Q: What does HSEsol give for Cr2CuGaSe6 in #146?
A: The largest local magnetic moment (spin contribution) is 3.076 Bohr magnetons.

Task: estimate the AM05 result for Al3Zn in #221.
Answer: electronic DOS in a window of about ±0.2 eV centered on the Fermi energy 0.360 states/eV per atom and average Fermi velocity 14.50 10⁵ m/s

Q: What does GGA-PBEsol give for La3Y3TaNbSe14 in P1?
A: The E_f is -1.48 eV/atom.

Task: estimate the PET-OMat-S (machine-learned potential) result for BAl3PSbAs2 in Amm2.
Answer: bulk modulus 74 GPa

Q: What does WC give for BaGeK2O4 in #82 (at 3 GPa)?
A: The volume per atom is 17.7 Å³ per atom.

Q: What does r²SCAN+rVV10 give for a sheet of Li3ScGa2S6?
A: The calculated energy band gap is 2.81 eV.

Task: estimate the vdW-DF-cx result for Si5C3Ge2 in Imm2.
Answer: electronic DOS in a window of about ±0.2 eV centered on the Fermi energy 0.185 states/eV per atom

Q: What does SevenNet-0 (machine-learned potential) give for rock-salt GdS ((11-20) biaxial strain, ε = -3%)?
A: The volume per atom is 21.4 Å³ per atom.